First-principles data

formula, space group, system, method, remark, result, experiment
α-cristobalite SiO2(101) with 2.4 OSiMe3 and 2.4 OH per nm², -, "Sn atom (in C4H12N2Sn, which has no bond to the surface; bonded to 2 N) of reacted Sn(NMe2)4 (split into C4H12N2Sn (with no bond to the surface), C2H6N (on Si) and C3H9N (with CH3 from the slab, with no bond to the surface)), coverage 0.61 per nm²", r2SCAN ΔSCF on r2SCAN+rVV10 geometries, not checked against measurements; one of several forms of this termination; other products may be lower, core-level Sn 3d5/2 binding-energy shift (relative to Sn bonded to 4 N in gaseous Sn(NMe2)4) -1.48 eV; initial-state part of the Sn 3d5/2 shift (relative to Sn bonded to 4 N in gaseous Sn(NMe2)4) -0.87 eV; final-state (screening) part of the Sn 3d5/2 shift (relative to Sn bonded to 4 N in gaseous Sn(NMe2)4) -0.61 eV, -
aqueous cleavage of the Si-N bond of Si(OPO(OH)2)(OH)2-NHSiH3 (a cluster model of nitride in phosphoric acid) by HF, -, "1 M etchant, 3 more waters treated explicitly, associative channel", ωB97M-V/C-PCM//B3LYP-D4, this method missed its lab check; ωB97M-V's Si-N barriers are far below those from measured etch rates, Gibbs energy of activation at 25 °C taken as the largest increase from the reactants or any preceding minimum 15.3 kJ mol⁻¹; log10 of the Eyring rate constant per bond (s⁻¹) at 25 °C and 1 M etchant 10.1, -
trigonal V₂N, "P3̄1m, trigonal", -, PBEsol on r2SCAN geometries, -, ΔHf -1.12 eV atom⁻¹, formation enthalpy -264.5 kJ/mol (298 K)
"t-Hf₀.₅Zr₀.₅O₂ (112) slab in vacuum (P42/nmc, 4 cation layers)", -, "Miller indices referred to a 3.6 × 3.6 × 5.2 Å cell, alternating Hf and Zr planes, clean surface", one-shot HSE06 on r2SCAN+rVV10 orbitals and geometries, not checked against measurements, "polymorph energy of the bulk from which the slab was cut, measured from the monoclinic (P21/c) bulk 125.9 meV per cation", -
reactant complex of the gas-phase oxygen transfer RhCl(PF3) + N2O → RhOCl(PF3) + N2, -, spin triplet, PBE0-D3(BJ)//ωB97X-D3(BJ), not checked against measurements, relative enthalpy ΔH at 298 K (isolated reactants taken as zero) -24.4 kJ mol⁻¹, -
unsupported 6-cation-layer (001) slab cleaved from ferroelectric o-HfO₂ (Pca21), -, "polar axis [001], (1×2) surface cell of 52 Å² with 2 × (OH⁻ adsorbed on the P+ surface, H⁺ on the P− surface) and 1 Ba_Hf + 1 V_O, dopants at the slab center", PBEsol on r2SCAN+rVV10 geometries, not checked against measurements; the doped film is only metastable; includes a lasting rearrangement of the host, solution energy (taking up rock-salt BaO and giving off monoclinic HfO2) 0.407 eV per Ba, -
unsupported 8-cation-layer (101) slab cleaved from ferroelectric o-HfO₂ (Pca21), -, "Ps along c, 1 × (NH₂⁻ on the + face, H⁺ on the − face) adsorbed per cell of area 36 Å²", one-shot HSE06 on r2SCAN+rVV10 orbitals and geometries, not checked against measurements; sensitive to the arrangement of H; the k-mesh can miss a band edge, bulk-referenced electron affinity (positive polarization face) 1.10 eV; electron affinity from the bulk CBM at the negative polar surface 0.75 eV, -
TiO₂ (structure type α-PbO₂) with Zr-for-Ti substitution at a level of 3 Zr per 8 f.u., -, "one special quasirandom structure, stress-free", HSE06 on r2SCAN+rVV10 geometries, the same calculation in r2SCAN+rVV10 missed its lab check; these methods wrongly put other TiO2 phases below rutile; the α-PbO2-type cell's phonons weren't tested, E − E_rutile -26.8 meV per formula unit, -
β-Ga₂O₃, -, "W_Ga defect, minimum-energy configuration at every charge state", HSE06, not checked against measurements, "ε(+3/+2) − Ev 1.96 eV; ∂(ε(+3/+2) − E_VBM)/∂P -12 meV/GPa; pressure coefficient of the (+3/+2) transition level relative to the conduction band, as depth below the CBM 58 meV/GPa", -
polar orthorhombic (Pca21) ZrO2 with Ge on 6.25% of the cation sites, -, "(111) film at +1% biaxial strain, one quasi-random Zr30Ge2O64 cell, uniform polarization reversal through the tetragonal structure", LDA, not checked against measurements, "polarization reversal barrier 22.8 meV per formula unit; energy offset of the reversed-polarization state from the starting state, without dopant migration 15.0 meV per formula unit; half the switched polarization along c 45.4 μC/cm2", -
Sr/Ge co-substituted wurtzite GaN with cation-site fractions of 25% Sr and 25% Ge, -, "fully relaxed, single Ga₂₄Sr₁₂Ge₁₂N₄₈ SQS, single domain", LDA, "the same calculation in r2SCAN+rVV10 missed its lab check; the gap is narrow, which makes responses unsure", "piezo coefficient d33 6.0 pm/V; piezo coefficient d31 -2.6 pm/V; piezo coefficient d15 -3.8 pm/V; d33,f of a substrate-clamped film along the c axis 3.98 pm/V", -
an intermediate of the gas-phase ligand exchange Pt(acac)2 + SiH2Cl2 → Pt(acac)Cl + SiH2ClOC(CH3)(CHC(CH3)(O)), -, "singlet, with both the old and the new bonds; acac: acetylacetonate", ωB97X-D3(BJ), -, Si-O internuclear distance for the bond formed in going from reactants to products 1.79 Å; Mayer bond order of the Si–O bond formed in the reaction 0.98, -